Simulation summary

r2SCAN+rVV10 run on pyridine adsorbed on fluorinated hexagonal La2O3(0001), with 15.0 F per nm², coverage 0.83 per nm², intact (remark: not checked against measurements; one of several forms of this termination; the surface is metastable, as it has a lower form) finished: ΔE_ads (negative means binding) = -1.05 eV
HSE06-D3//r2SCAN+rVV10 run on CoCp(CO)2 adsorbed on bare bixbyite In2O3(111), coverage 0.56 per nm², intact (remark: not checked against measurements) finished: ΔE_ads (negative means binding) = -1.23 eV
rev-vdW-DF2//r2SCAN+rVV10 run on GaMe3 adsorbed on hydroxylated tetragonal SrTiO3(001), SrO-ended, with 3.3 OH that bridge two Sr and 3.3 lattice OH per nm², coverage 0.83 per nm², intact (remark: not checked against measurements; the real surface's reconstruction is left out; the surface is metastable, as it has a lower form; a bond of the surface opens) finished: ΔE_ads (negative means binding) = -1.46 eV
rev-vdW-DF2 run on Al(CH3CH(CH2)CH3)3 adsorbed on Al-terminated RuAl(100) precovered with 13.6 O per nm², 1.61 nm² cell (remark: this method missed its lab check on clean surfaces; the surface itself rearranges; the layer rearranges into a lower form than its reference; an adsorbed state may be short-lived; the search may have missed a lower arrangement of the layer; may include a further rebuilding of the surface) finished: binding energy to the surface (negative if bound) = -1.56 eV
RPBE-D3//r2SCAN+rVV10 run on XeF2 on GaN(0001) with 75% of top Ga sites capped by NH2 and 25% by NH3, coverage 0.95 per nm², intact (remark: not checked against measurements; the slab has an unscreened polarization field; at best metastable, as a reacted form is lower in r2SCAN+rVV10) finished: ΔE_ads (negative means binding) = -0.28 eV
r2SCAN+rVV10//rev-vdW-DF2 run on Ir(EtCp)(chd) adsorbed on Ir(211) precovered with 7.7 CO per nm², 1.82 nm² cell, chd: 1,3-cyclohexadiene (remark: the same calculation in rev-vdW-DF2 missed its lab check on clean surfaces; an adsorbate's ring lies on the surface, and has nearly left its metal) finished: binding energy to the surface (negative if bound) = -3.16 eV, adsorption energy penalty vs. the clean surface (positive = weaker binding) = 2.53 eV
RPBE//rev-vdW-DF2 run on SiF4 on the Si-terminated (10-12) surface of NbSi2 precovered with 5.2 Cl/nm², 1.53 nm² cell (remark: the same calculation in rev-vdW-DF2 missed its lab check on clean surfaces) finished: binding energy to the surface (negative if bound) = 0.15 eV, adsorption energy penalty vs. the clean surface (positive = weaker binding) = 0.07 eV
r2SCAN+rVV10 run on HfCp2Me2 adsorbed on bare θ-TaN(0001), ending in Ta, coverage 1.12 per nm², intact (remark: this method missed its lab check; partly dissociated, with a bond stretched by over 18%; the surface is metastable, as it has a lower form; at best metastable, as a reacted form is lower in r2SCAN+rVV10) finished: ΔE_ads (negative means binding) = -3.66 eV
RPBE-D3//r2SCAN+rVV10 run on GeH4 on a chlorinated rutile TiO2(110) slab with 2.6 terminal and 2.6 bridging Cl per square nanometre, coverage 0.87 per nm², intact (remark: not checked against measurements; depends on the slab's thickness; at best metastable, as a reacted form is lower in r2SCAN+rVV10) finished: ΔE_ads (negative means binding) = -0.55 eV
HSE06-D3//r2SCAN+rVV10 run on SiHMe3 adsorbed on aminated monoclinic HfO2(001), with 3.8 bridging NH2 and 3.8 bridging OH per nm², coverage 0.95 per nm², intact (remark: not checked against measurements; the surface is metastable, as it has a lower form) finished: ΔE_ads (negative means binding) = -0.72 eV
r2SCAN+rVV10//rev-vdW-DF2 run on Ni(CO)4/H-covered δ-Ni2Si(100) (b < a < c, Ni-terminated, 7.6 H/nm²), 1.05 nm² cell (remark: the same calculation in rev-vdW-DF2 missed its lab check on clean surfaces; the layer rearranges into a higher form than its reference, and a lower one may exist; an adsorbed state may be short-lived; it may split as it lands) finished: binding energy to the surface (negative if bound) = -2.04 eV, adsorption energy penalty vs. the clean surface (positive = weaker binding) = 0.17 eV
r2SCAN+rVV10//rev-vdW-DF2 run on HI adsorbed on Ru(0001) precovered with 2.9 tmm per nm², 1.02 nm² cell, tmm: trimethylenemethane (remark: the same calculation in rev-vdW-DF2 missed its lab check on clean surfaces) finished: binding energy to the surface (negative if bound) = -0.24 eV